In₂O₃ in the amorphous phase, O atom (bonded to 3 In; 3.37 Å from the defect) at an O vacancy holding one H (charge +1; as H on metal; the missing O was bonded to 4 In; nearest metals In at 2.2 Å, In at 2.2 Å, In at 2.4 Å, In at 2.6 Å and In at 3.6 Å) by r²SCAN (remark: not checked against measurements; a learned potential made the glass; includes a lasting rearrangement of the glass; without the cell's charged background, about 0.2 eV higher per unit of positive charge; with the core hole its sign may differ) -> initial-state contribution to the O 1s binding energy shift from the average over O atoms in the defect-free film -0.71 eV, initial-state O 1s core-level binding energy shift relative to the same atom in the defect-free structure 0.01 eV
amorphous In-Ga-Zn oxide (In:Ga:Zn = 4:2:3), O atom (bonded to 3 Ga and 1 Zn; 3.55 Å from the defect) at interstitial H (charge +1; as a hydroxyl; nearest metals Ga at 2.3 Å, Zn at 2.4 Å, Ga at 2.8 Å, In at 3.1 Å and Zn at 3.2 Å) by r²SCAN (remark: not checked against measurements; a learned potential made the glass; without the cell's charged background, about 0.2 eV higher per unit of positive charge; with the core hole its sign may differ) -> initial-state contribution to the O 1s binding energy shift from the average over O atoms in the defect-free film 0.63 eV, initial-state O 1s core-level binding energy shift relative to the same atom in the defect-free structure 0.41 eV
amorphous mixed oxide of indium, gallium and zinc in the atomic proportions 1:2:1, O atom (bonded to 2 Ga and 1 Zn; to 2 Ga and 2 Zn without the defect; 3.64 Å from the defect) at an O vacancy holding two H (charge 0; as two H on metals; the missing O was bonded to 1 In, 2 Ga and 1 Zn; nearest metals Ga at 1.8 Å, Ga at 2.1 Å, In at 2.1 Å, Zn at 2.6 Å and Zn at 3.6 Å) by r²SCAN (remark: not checked against measurements; a learned potential made the glass; with the core hole its sign may differ) -> initial-state contribution to the O 1s binding energy shift from the average over O atoms in the defect-free film -0.12 eV, initial-state O 1s core-level binding energy shift relative to the same atom in the defect-free structure -0.13 eV
amorphous Ga-Zn-O with Ga:Zn = 5:1, O atom (bonded to 3 Ga; 3.91 Å from the defect) at an O vacancy (charge 0; the missing O was bonded to 3 Ga; nearest metals Ga at 1.6 Å, Ga at 1.6 Å, Ga at 2.3 Å, Ga at 3.3 Å and Ga at 3.7 Å) by r²SCAN (remark: not checked against measurements; a learned potential made the glass; with the core hole its sign may differ) -> initial-state contribution to the O 1s binding energy shift from the average over O atoms in the defect-free film 0.09 eV, initial-state O 1s core-level binding energy shift relative to the same atom in the defect-free structure -0.01 eV
amorphous mixed oxide of indium, gallium and zinc in the atomic proportions 2:3:1, O atom (bonded to 2 In, 1 Ga and 1 Zn; 3.09 Å from the defect) at an O vacancy (charge +2; the missing O was bonded to 1 In, 1 Ga and 1 Zn; nearest metals In at 2.8 Å, Zn at 2.9 Å, Ga at 3.1 Å, In at 3.3 Å and Ga at 3.5 Å) by r²SCAN (remark: not checked against measurements; a learned potential made the glass; includes a lasting rearrangement of the glass; without the cell's charged background, about 0.2 eV higher per unit of positive charge; with the core hole its sign may differ) -> initial-state contribution to the O 1s binding energy shift from the average over O atoms in the defect-free film -0.20 eV, initial-state O 1s core-level binding energy shift relative to the same atom in the defect-free structure -0.44 eV
non-crystalline InGaZnO₄ formed by cooling at 270 kelvin per picosecond, O atom (bonded to 1 In, 1 Ga and 2 Zn; 3.22 Å from the defect) at an O vacancy (charge 0; the missing O was bonded to 1 In and 2 Zn; nearest metals Zn at 1.7 Å, Zn at 1.7 Å, In at 2.5 Å, Ga at 3.6 Å and Zn at 3.6 Å) by r²SCAN (remark: not checked against measurements; a learned potential made the glass; with the core hole its sign may differ) -> initial-state contribution to the O 1s binding energy shift from the average over O atoms in the defect-free film 0.39 eV, initial-state O 1s core-level binding energy shift relative to the same atom in the defect-free structure 0.06 eV
amorphous In-Ga-Zn oxide (In:Ga:Zn = 1:1:2), O atom (bonded to 1 In and 3 Zn; 3.75 Å from the defect) at an O vacancy holding one H (charge +1; as H on metal; the missing O was bonded to 1 In and 2 Zn; nearest metals Zn at 1.8 Å, Zn at 1.9 Å, In at 2.8 Å, Zn at 2.8 Å and Zn at 3.3 Å) by r²SCAN (remark: not checked against measurements; a learned potential made the glass; without the cell's charged background, about 0.2 eV higher per unit of positive charge; with the core hole its sign may differ) -> initial-state contribution to the O 1s binding energy shift from the average over O atoms in the defect-free film 0.69 eV, initial-state O 1s core-level binding energy shift relative to the same atom in the defect-free structure 0.20 eV
amorphous Ga-Zn oxide (Ga:Zn = 1:2), O atom (bonded to 1 Ga and 2 Zn; 3.75 Å from the defect) at an O vacancy (charge 0; the missing O was bonded to 1 Ga and 2 Zn; nearest metals Zn at 1.4 Å, Ga at 1.5 Å, Zn at 2.2 Å, Ga at 3.2 Å and Ga at 3.5 Å) by r²SCAN (remark: not checked against measurements; a learned potential made the glass; with the core hole its sign may differ) -> initial-state contribution to the O 1s binding energy shift from the average over O atoms in the defect-free film -0.53 eV, initial-state O 1s core-level binding energy shift relative to the same atom in the defect-free structure -0.08 eV
Ga₂O₃ in the amorphous phase, O atom (bonded to 3 Ga; 3.05 Å from the defect) at an O vacancy (charge +2; the missing O was bonded to 3 Ga; nearest metals Ga at 1.9 Å, Ga at 2.1 Å, Ga at 2.3 Å, Ga at 3.0 Å and Ga at 3.1 Å) by r²SCAN (remark: not checked against measurements; a learned potential made the glass; includes a lasting rearrangement of the glass; without the cell's charged background, about 0.2 eV higher per unit of positive charge; with the core hole its sign may differ) -> initial-state contribution to the O 1s binding energy shift from the average over O atoms in the defect-free film 0.34 eV, initial-state O 1s core-level binding energy shift relative to the same atom in the defect-free structure 0.00 eV
amorphous mixed oxide of indium, gallium and zinc in the atomic proportions 10:1:1, O atom (bonded to 2 In and 1 Zn; to 3 In and 1 Zn without the defect; 2.68 Å from the defect) at interstitial H (charge -1; as a hydroxyl; nearest metals Zn at 2.5 Å, In at 2.6 Å, In at 2.6 Å, In at 3.0 Å and In at 3.3 Å) by r²SCAN (remark: not checked against measurements; a learned potential made the glass; it may ionize in a larger cell; metals trap two of the electrons, and in HSE06 such forms are almost never as stable as charge +1; without the cell's charged background, about 0.2 eV higher per unit of positive charge; with the core hole its sign may differ) -> initial-state contribution to the O 1s binding energy shift from the average over O atoms in the defect-free film -0.45 eV, initial-state O 1s core-level binding energy shift relative to the same atom in the defect-free structure -0.59 eV
amorphous In-Ga-Zn oxide (In:Ga:Zn = 1:1:4), O atom (bonded to 1 In, 1 Ga and 2 Zn; 3.73 Å from the defect) at an O vacancy (charge +2; the missing O was bonded to 2 In, 1 Ga and 1 Zn; nearest metals In at 1.9 Å, Zn at 2.0 Å, Ga at 2.4 Å, In at 2.6 Å and Zn at 3.2 Å) by r²SCAN (remark: not checked against measurements; a learned potential made the glass; without the cell's charged background, about 0.2 eV higher per unit of positive charge; with the core hole its sign may differ) -> initial-state contribution to the O 1s binding energy shift from the average over O atoms in the defect-free film 0.34 eV, initial-state O 1s core-level binding energy shift relative to the same atom in the defect-free structure -0.41 eV
amorphous Ga-Zn-O with Ga:Zn = 2:1, O atom (bonded to 3 Ga and 1 Zn; to 2 Ga and 1 Zn without the defect; 3.02 Å from the defect) at an O vacancy holding one H (charge -1; as H on metal; the missing O was bonded to 3 Ga; nearest metals Ga at 1.4 Å, Ga at 1.6 Å, Ga at 2.2 Å, Ga at 3.4 Å and Zn at 3.4 Å) by r²SCAN (remark: not checked against measurements; a learned potential made the glass; metals trap two of the electrons, and in HSE06 such forms are almost never as stable as charge +1; without the cell's charged background, about 0.2 eV higher per unit of positive charge; with the core hole its sign may differ) -> initial-state contribution to the O 1s binding energy shift from the average over O atoms in the defect-free film 1.16 eV, initial-state O 1s core-level binding energy shift relative to the same atom in the defect-free structure 0.28 eV
amorphous In-Ga-O with In:Ga = 3:1, O atom (bonded to 3 In; 3.39 Å from the defect) at interstitial H (charge -1; as H on metal; nearest metals In at 1.9 Å, In at 2.0 Å, Ga at 3.0 Å, In at 3.1 Å and In at 3.4 Å) by r²SCAN (remark: not checked against measurements; a learned potential made the glass; usually not the lowest form at this charge; includes a lasting rearrangement of the glass; without the cell's charged background, about 0.2 eV higher per unit of positive charge; with the core hole its sign may differ) -> initial-state contribution to the O 1s binding energy shift from the average over O atoms in the defect-free film -0.59 eV, initial-state O 1s core-level binding energy shift relative to the same atom in the defect-free structure -0.06 eV
amorphous Ga-Zn-O with Ga:Zn = 1:1, O atom (neighbours Ga at 1.81 Å (which has 4 O), Zn at 1.86 Å (3 O), Zn at 1.96 Å (4 O); 2.75 Å from the defect) at an O vacancy holding one H (charge +1; as H on metal; the missing O was bonded to 2 Ga and 2 Zn; nearest metals Ga at 1.8 Å, Zn at 2.0 Å, Ga at 2.5 Å, Zn at 2.7 Å and Zn at 2.9 Å) by r²SCAN (remark: not checked against measurements; a learned potential made the glass; without the cell's charged background, about 0.2 eV higher per unit of positive charge; with the core hole its sign may differ) -> initial-state contribution to the O 1s binding energy shift from the average over O atoms in the defect-free film 0.10 eV, initial-state O 1s core-level binding energy shift relative to the same atom in the defect-free structure 0.24 eV
amorphous mixed oxide of indium, gallium and zinc in the atomic proportions 5:1:3, O atom (bonded to 3 In and 1 Zn; 3.13 Å from the defect) at an O vacancy holding one H (charge -1; as H on metal; the missing O was bonded to 2 In, 1 Ga and 1 Zn; nearest metals In at 1.8 Å, In at 1.9 Å, In at 2.7 Å, In at 3.3 Å and Ga at 3.6 Å) by r²SCAN (remark: not checked against measurements; a learned potential made the glass; it may ionize in a larger cell; metals trap two of the electrons, and in HSE06 such forms are almost never as stable as charge +1; without the cell's charged background, about 0.2 eV higher per unit of positive charge; with the core hole its sign may differ) -> initial-state contribution to the O 1s binding energy shift from the average over O atoms in the defect-free film 0.50 eV, initial-state O 1s core-level binding energy shift relative to the same atom in the defect-free structure 0.03 eV
amorphous mixed oxide of indium, gallium and zinc in the atomic proportions 1:3:2, O atom (bonded to 1 In and 2 Ga; 2.67 Å from the defect) at interstitial H (charge +1; as a hydroxyl; nearest metals Ga at 2.5 Å, Ga at 2.6 Å, In at 2.9 Å, In at 3.3 Å and Zn at 3.5 Å) by r²SCAN (remark: not checked against measurements; a learned potential made the glass; without the cell's charged background, about 0.2 eV higher per unit of positive charge; with the core hole its sign may differ) -> initial-state contribution to the O 1s binding energy shift from the average over O atoms in the defect-free film -0.04 eV, initial-state O 1s core-level binding energy shift relative to the same atom in the defect-free structure 0.12 eV